Calculations on Li2TaSbS6 [R3, rhombohedral] (superlattice with a 1 + 1 repeat) with PBEsol yield a density of 4.436 g/cc, an average nearest-neighbor distance ⟨d_NN⟩ of 2.417 angstrom, a lattice parameter a of 6.280 angstrom, a unit-cell edge length c of 16.73 angstrom, a mean nearest-neighbour (NN) distance of antimony for a coordination number of 6 of 2.555 angstrom and a mean nearest-neighbour (NN) distance of tantalum for a coordination number of 6 of 2.429 angstrom.

Calculations on cubic strontium titanate with r²SCAN yield a density of 5.109 g/cc, an average nearest-neighbor distance ⟨d_NN⟩ of 2.115 angstrom, a lattice parameter a of 3.907 angstrom and a mean nearest-neighbour (NN) distance of strontium for a coordination number of 12 of 2.763 angstrom. When SrTiO3 (Pm-3m) is measured, the density is 5.12 g/cm³ (tausonite, cubic perovskite) and a = 3.91 Å (cubic perovskite).

With PBE, we obtain for Cd2Pb2SSeTe2 [Pm, monoclinic] (superlattice with a 1 + 1 repeat) a density of 6.373 g/cc, an average nearest-neighbor distance ⟨d_NN⟩ of 2.750 angstrom, a lattice parameter a of 4.685 angstrom, a b lattice parameter of 4.501 angstrom, a unit-cell edge length c of 12.47 angstrom and a β (conventional cell) of 94.95 degrees.

With PBE, we obtain for Mo4NiPtAg2 [Pmm2] (2 + 2 superlattice) a density of 11.53 g/cc, an average nearest-neighbor distance ⟨d_NN⟩ of 2.700 angstrom, a lattice parameter a of 2.718 angstrom, a b lattice parameter of 4.509 angstrom, a unit-cell edge length c of 20.06 angstrom and a mean nearest-neighbour (NN) distance of platinum for a coordination number of 12 of 2.814 angstrom.

With PBEsol, we obtain for LiAgF (lithium silver fluoride) [P2/m, monoclinic] (superlattice with a 1 + 1 repeat) a density of 5.716 g/cc, an average nearest-neighbor distance ⟨d_NN⟩ of 2.100 angstrom, a lattice parameter a of 5.030 angstrom, a b lattice parameter of 2.769 angstrom, a unit-cell edge length c of 5.651 angstrom and a β (conventional cell) of 98.93 degrees.

With PBEsol, we obtain for the Ir-Pt compound IrPt [P-3m1, trigonal] (superlattice with a 3 + 3 repeat) a density of 22.11 g/cc, an average nearest-neighbor distance ⟨d_NN⟩ of 2.709 angstrom, a lattice parameter a of 2.735 angstrom, a unit-cell edge length c of 13.47 angstrom, a mean nearest-neighbour (NN) distance of platinum for a coordination number of 12 of 2.760 angstrom and a mean nearest-neighbour (NN) distance of iridium for a coordination number of 12 of 2.720 angstrom.

With PBEsol, we obtain for the Co-Pt-Ni-Cu compound CoPtNi2Cu2 [P3m1, trigonal] (superlattice with a 2 + 2 repeat) a density of 11.75 g/cc, an average nearest-neighbor distance ⟨d_NN⟩ of 2.473 angstrom, a lattice parameter a of 2.574 angstrom, a unit-cell edge length c of 24.56 angstrom, a mean nearest-neighbour (NN) distance of cobalt for a coordination number of 12 of 2.517 angstrom and a mean nearest-neighbour (NN) distance of platinum for a coordination number of 12 of 2.610 angstrom.

Calculations on AlInMnNi [P4/mmm] (2 + 2 superlattice) with PBE yield a density of 7.271 g/cc, an average nearest-neighbor distance ⟨d_NN⟩ of 2.624 angstrom, a lattice parameter a of 2.923 angstrom, a unit-cell edge length c of 13.65 angstrom, a mean nearest-neighbour (NN) distance of aluminum for a coordination number of 13 of 2.702 angstrom and a mean nearest-neighbour (NN) distance of indium for a coordination number of 13 of 2.897 angstrom.

With PBEsol, we obtain for Al2SbAs [P-4m2] (3 + 3 superlattice) a density of 4.004 g/cc, an average nearest-neighbor distance ⟨d_NN⟩ of 2.555 angstrom, a lattice parameter a of 4.198 angstrom, a unit-cell edge length c of 17.70 angstrom, a mean nearest-neighbour (NN) distance of antimony for a coordination number of 4 of 2.636 angstrom and a mean nearest-neighbour (NN) distance of arsenic for a coordination number of 4 of 2.498 angstrom.

With PBEsol, we obtain for NbVO4 (niobium vanadium oxide) [Pmn21, orthorhombic] (superlattice with a 2 + 2 repeat) a density of 5.311 g/cc, an average nearest-neighbor distance ⟨d_NN⟩ of 1.924 angstrom, a lattice parameter a of 2.970 angstrom, a b lattice parameter of 9.367 angstrom, a unit-cell edge length c of 4.672 angstrom and a mean nearest-neighbour (NN) distance of vanadium for a coordination number of 6 of 1.974 angstrom.

With PBEsol, we obtain for MoWO6 [P4mm] (1 + 1 superlattice) a density of 5.597 g/cc, an average nearest-neighbor distance ⟨d_NN⟩ of 1.814 angstrom, a lattice parameter a of 5.298 angstrom, a unit-cell edge length c of 3.972 angstrom, a mean nearest-neighbour (NN) distance of tungsten for a coordination number of 6 of 1.928 angstrom and a mean nearest-neighbour (NN) distance of molybdenum for a coordination number of 6 of 1.922 angstrom.

Calculations on SrCaCo2O4 (strontium calcium cobalt oxide) [P4/mmm, tetragonal] (superlattice with a 2 + 2 repeat) with PBE yield a density of 5.128 g/cc, an average nearest-neighbor distance ⟨d_NN⟩ of 2.075 angstrom, a lattice parameter a of 3.833 angstrom, a unit-cell edge length c of 13.65 angstrom, a mean nearest-neighbour (NN) distance of calcium for a coordination number of 8 of 2.499 angstrom and a mean nearest-neighbour (NN) distance of strontium for a coordination number of 8 of 2.635 angstrom.

Calculations on the Ag-Pt-Cu-Al compound AgPtCuAl [P4/mmm, tetragonal] (superlattice with a 1 + 1 repeat) with LDA yield a density of 11.80 g/cc, an average nearest-neighbor distance ⟨d_NN⟩ of 2.624 angstrom, a lattice parameter a of 3.888 angstrom, a unit-cell edge length c of 7.323 angstrom, a mean nearest-neighbour (NN) distance of platinum for a coordination number of 12 of 2.657 angstrom and a mean nearest-neighbour (NN) distance of silver for a coordination number of 12 of 2.737 angstrom.

Calculations on InSn [P3m1] (2 + 2 superlattice) with r²SCAN yield a density of 7.193 g/cc, an average nearest-neighbor distance ⟨d_NN⟩ of 3.299 angstrom, a lattice parameter a of 3.299 angstrom, a unit-cell edge length c of 11.44 angstrom, a mean nearest-neighbour (NN) distance of indium for a coordination number of 12 of 3.362 angstrom and a mean nearest-neighbour (NN) distance of tin for a coordination number of 12 of 3.373 angstrom.

Calculations on WMoSe2S2 [P3m1, trigonal] (superlattice with a 4 + 4 repeat) with rev-vdW-DF2 yield a density of 7.201 g/cc, an average nearest-neighbor distance ⟨d_NN⟩ of 2.476 angstrom, a lattice parameter a of 3.234 angstrom, a unit-cell edge length c of 25.56 angstrom, a mean nearest-neighbour (NN) distance of selenium for a coordination number of 3 of 2.523 angstrom and a mean nearest-neighbour (NN) distance of sulfur for a coordination number of 3 of 2.429 angstrom.

Calculations on Bi2AlRuO6 [R3] (2 + 2 superlattice) with PBE yield a density of 8.739 g/cc, an average nearest-neighbor distance ⟨d_NN⟩ of 2.053 angstrom, a lattice parameter a of 5.554 angstrom, a unit-cell edge length c of 27.40 angstrom, a mean nearest-neighbour (NN) distance of ruthenium for a coordination number of 6 of 2.066 angstrom and a mean nearest-neighbour (NN) distance of aluminum for a coordination number of 6 of 1.963 angstrom.